Calculated properties

| Compound | Space group | Method | ΔEf [eV atom⁻¹] | expt. |
|---|---|---|---|---|
| kalsilite (KAlSiO4) | P6_3 | SCAN | -3.1 | formation enthalpy = -2114.5 kJ/mol, or -3.1308 eV/atom (kalsilite, 298 K) |